Task: estimate the r2SCAN meta-GGA result for Mn2C in Pnnm, #58 (parallel spins) (remark: doubtful).
Answer: density of states N(E) averaged over approximately EF ± 0.4 eV 0.426 states/eV per atom, spin polarisation near the Fermi level -17.82 % and maximum local spin moment 2.553 μ_B

Q: What does DFT (PBEsol) give for Co6NiTa2Si2 in P3m1, #156?
A: The density of states N(E) averaged over approximately EF ± 0.4 eV is 0.906 states/eV per atom.

Task: estimate the r2SCAN meta-GGA result for WMo2TaO8 in P2/m.
Answer: density of states N(E) averaged over approximately EF ± 0.4 eV 0.424 states/eV per atom

Task: estimate the DFT (PBEsol) result for MoCo2Pt in I4/mmm, #139 (at a pressure of 2.5 GPa).
Answer: density of states N(E) averaged over approximately EF ± 0.4 eV 1.183 states/eV per atom and maximum local spin moment 0.862 μ_B

Q: What does r²SCAN-L give for FeMnCo2Ni8 in P-31m, #162?
A: The density of states N(E) averaged over approximately EF ± 0.4 eV is 1.042 states/eV per atom, the spin polarisation near the Fermi level is -57.53 % and the maximum local spin moment is 3.221 μ_B.

Q: What does DFT (PBEsol) give for LaTeO in Cmce, #64 (+1.5% biaxial strain in (001), no Poisson relaxation)?
A: The density of states N(E) averaged over approximately EF ± 0.4 eV is 0.229 states/eV per atom, the energy relative to the unstrained structure is 5.195 meV/atom and the average in-plane stress (tensile positive) is 2.463 GPa.

Task: estimate the DFT (PBEsol) result for La4Bi3Te in P2/c, #13 ((100)-plane biaxial strain: -1%).
Answer: density of states N(E) averaged over approximately EF ± 0.4 eV 0.362 states/eV per atom, energy relative to the unstrained structure 1.576 meV/atom and average in-plane stress (tensile positive) -0.734 GPa

Task: estimate the r²SCAN+D3(BJ) result for Hf3TaS2Te5Se in Pm.
Answer: density of states N(E) averaged over approximately EF ± 0.4 eV 0.364 states/eV per atom

Task: estimate the BEEF-vdW result for La2Lu2SiGeO in Cmmm, #65.
Answer: density of states N(E) averaged over approximately EF ± 0.4 eV 0.755 states/eV per atom

Task: estimate the optB86b-vdW result for Nb4Ru2NiAl9 in P4mm.
Answer: density of states N(E) averaged over approximately EF ± 0.4 eV 0.685 states/eV per atom

Task: estimate the r2SCAN meta-GGA result for CoPd2NiSi4 in Pm, #6 ((001)-plane biaxial strain: -2%).
Answer: density of states N(E) averaged over approximately EF ± 0.4 eV 0.264 states/eV per atom, energy relative to the unstrained structure 11.72 meV/atom and average in-plane stress (tensile positive) -7.177 GPa

Task: estimate the MVS result for HfZrTaO6 in I4mm, #107.
Answer: density of states N(E) averaged over approximately EF ± 0.4 eV 0.420 states/eV per atom

Task: estimate the r²SCAN+SOC result for Hf3Ru4N7 in C2/m, #12.
Answer: density of states N(E) averaged over approximately EF ± 0.4 eV 0.532 states/eV per atom

Task: estimate the DFT (PBEsol) result for MoVPt2S8 in P2, #3 (same cell size and shape as MoVPt2Se8).
Answer: density of states N(E) averaged over approximately EF ± 0.4 eV 0.415 states/eV per atom, spin polarisation near the Fermi level -14.44 % and maximum local spin moment 0.881 μ_B

Task: estimate the rMS-RPBEl result for ordered WSe1.6Te0.4 in P3m1, #156 (same cell size and shape as Pt5Se8Te2).
Answer: density of states N(E) averaged over approximately EF ± 0.4 eV 0.794 states/eV per atom

Q: What does r²SCAN+D3(BJ) give for TiMoSe2Te2 in C2/m, #12?
A: The density of states N(E) averaged over approximately EF ± 0.4 eV is 0.629 states/eV per atom.

Task: estimate the r2SCAN meta-GGA result for Mg3CdHf4Co6 in Pm.
Answer: density of states N(E) averaged over approximately EF ± 0.4 eV 0.769 states/eV per atom

Task: estimate the DFT-LDA result for Ni5Cu3In4 in P3m1, #156.
Answer: density of states N(E) averaged over approximately EF ± 0.4 eV 0.578 states/eV per atom

Q: What does DFT (PBEsol) give for Hf2ZrFe4Ge4 in Immm, #71?
A: The density of states N(E) averaged over approximately EF ± 0.4 eV is 0.859 states/eV per atom, the spin polarisation near the Fermi level is -33.97 % and the maximum local spin moment is 1.387 μ_B.

Task: estimate the r²SCAN+D3(BJ)-ATM+SOC result for TaWSSe3 in P-3m1, #164.
Answer: density of states N(E) averaged over approximately EF ± 0.4 eV 0.306 states/eV per atom

Q: What does TPSS give for Sb2Al5P4As3 in R3m?
A: The density of states N(E) averaged over approximately EF ± 0.4 eV is 0.317 states/eV per atom.

Q: What does r²SCAN+D3(BJ) give for InSb4Te7 in P-3m1, #164 ((0001)-plane biaxial strain: -0.8%)?
A: The density of states N(E) averaged over approximately EF ± 0.4 eV is 0.226 states/eV per atom, the energy relative to the unstrained structure is 0.813 meV/atom and the average in-plane stress (tensile positive) is -0.577 GPa.

Task: estimate the HSE06 hybrid DFT result for Sc4Mn2Fe2Si3Ge in Pm (-1.5% biaxial strain in the (010) plane).
Answer: density of states N(E) averaged over approximately EF ± 0.4 eV 0.341 states/eV per atom, spin polarisation near the Fermi level -35.43 % and maximum local spin moment 3.915 μ_B

Task: estimate the DFT (PBEsol) result for Pt2Ag5Au5 in Pmmm, #47 ([010] axis strained uniaxially by +2%).
Answer: density of states N(E) averaged over approximately EF ± 0.4 eV 0.381 states/eV per atom, energy relative to the unstrained structure 1.814 meV/atom and tension-positive uniaxial stress 1.765 GPa